Simulation summary

Q: What does RPBE//r2SCAN+rVV10 give for the reaction O-H* + SiMe2(NMe2)2 → O-SiMe(NMe2)2* + CH4 (first ligand exchange) on amorphous SiO2 with 4.1 OH per nm² (1.45 nm² cell) (remark: not checked against measurements; one patch of a glass that a learned potential made)?
A: The adsorption energy of the reactant before it reacts (negative values mean binding) is 0.07 eV and the E(separated products) − E(separated reactants) is -1.09 eV.

Q: What does HSE06-D3(BJ)//r2SCAN+rVV10 with a CCSD(T) cluster correction give for the etch step (*Si)(*SiH)2SiBr + HF(g) → (*Si)(*SiH)SiBrF + *SiH2 (HF breaking the Si-Si chain bond) on (110) surface of silicon with every outermost atom terminated by a single hydrogen atom (periodic slab with a lateral area of 1.25 nm²) (remark: not checked against measurements)?
A: The ΔE$_{ads}$ prior to reaction (< 0 when bound) is -0.18 eV and the product energy minus the sum of the isolated reactant energies is 0.42 eV.

Q: What does r2SCAN+rVV10 give for the reaction CH3Cl(g) → CH3* + Cl* (dissociative adsorption; CH3 goes to the Si atom and Cl to the C atom) at an atom of a step's edge and the lower terrace's nearest (bare Si and bare C) on otherwise H-terminated 4H-SiC(000$\bar{1}$) with bilayer steps (2.62 nm² slab cell) (remark: not checked against measurements)?
A: The adsorption energy of the reactant before it reacts (negative values mean binding) is -0.68 eV, the reaction energy with the separated reactants as the zero of energy, to the product is -2.59 eV and the energy of the product at the best site found, relative to the separated reactants is -3.74 eV.

Q: What does r2SCAN+rVV10 give for the reaction SiH2Cl2(g) → SiHCl2* + H* (dissociative adsorption) at the two atoms of one dimer (bare Ge and bare Ge) on bare Si(001)-2×1 capped with three atomic layers of Ge (2.36 nm² slab cell) (remark: not checked against measurements)?
A: The adsorption energy of the reactant before it reacts (negative values mean binding) is -0.43 eV and the reaction energy with the separated reactants as the zero of energy, to the product is -1.67 eV.

Q: What does rev-vdW-DF2//r2SCAN+rVV10 give for the reaction Si2H6(g) + H* → Si2H5* + H2(g) (exchange with a surface group; the molecule's Si atom gives one of its own H atoms to the leaving group, and takes the surface's) at a surface Ge atom on Ge(111):H (1.25 nm² slab cell) (remark: not checked against measurements)?
A: The adsorption energy of the reactant before it reacts (negative values mean binding) is -0.21 eV, the E(separated products) − E(separated reactants) is -0.47 eV, the reaction energy ΔE, separated reactants → adsorbed products (before desorption) is -0.51 eV and the ΔE$_{des}$ of the gaseous product is 0.05 eV.

Task: estimate the rev-vdW-DF2//r2SCAN+rVV10 result for the etch step NF3(g) → 2 F (each on 1 Hf) + NF (on 1 O) (NF3 breaking its N-F bond) on amorphous HfO$_2$ with an unpassivated surface (lateral cell area of 1.19 nm²) (remark: not checked against measurements; one patch of a glass that a learned potential made).
Answer: ΔE$_{ads}$ before reaction (negative if bound) -0.41 eV and reaction energy with the separated reactants as the zero of energy -4.69 eV

Task: estimate the ωB97M-V//r2SCAN+rVV10 with a CCSD(T) cluster correction result for the reaction N-H* + SiMe3(OMe) → N-SiMe3* + MeOH (first ligand exchange) on β-Si3N4(0001) with 6.0 NH2 and 6.0 NH per nm² (1.50 nm² cell) (remark: not checked against measurements).
Answer: adsorption energy of the reactant before it reacts (negative values mean binding) -0.52 eV, E(separated products) − E(separated reactants) 0.14 eV, reaction energy ΔE, separated reactants → adsorbed products (before desorption) -0.12 eV and ΔE$_{des}$ of the gaseous product 0.25 eV

Q: What does r2SCAN+rVV10 give for the ligand transfer F* + Hhfac → hfac* + HF, which hands hfac to a top Zr atom (originally bonded to 6 F) on β-ZrF4(100) (1.54 nm² cell) (remark: not checked against measurements)?
A: The ΔE$_{ads}$ before reaction (negative if bound) is -1.44 eV, the energy of reaction between the separated reactants and the separated products is -0.63 eV, the reaction energy before product desorption, relative to the separated reactants is -1.22 eV and the energy change on desorption of the gaseous product is 0.59 eV.